| Compound | Space group | System | Functional | Remark | Result |
|---|---|---|---|---|---|
| Cu3TaAs2I2 | Cmm2 | -0.75% biaxial strain in the (010) plane | PET-MAD-S 1.6 (machine-learned potential) | - | elastic strain energy 0.604 meV per atom; avg. in-plane stress (+ = tension) -0.503 GPa |
| TiSiO4 | Cmmm | -2.25% uniaxial strain along [100], other dimensions held | DFT (PBE) | - | elastic strain energy 8.120 meV per atom; σ (uniaxial, tension positive) -12.14 GPa |
| TaHf2Y | Pmm2 | -2.4% biaxial strain in (001), no Poisson relaxation | DFT (PBE) | doubtful | elastic strain energy 21.02 meV per atom |
| Ni2Pd3VSiGe2 | Pm | -1.2% biaxial strain parallel to (001) | SevenNet-0 (machine-learned potential) | doubtful: it relaxed to a cell whose proportions differ from the given one's by over 8% | elastic strain energy 1.862 meV per atom; avg. in-plane stress (+ = tension) -1.852 GPa |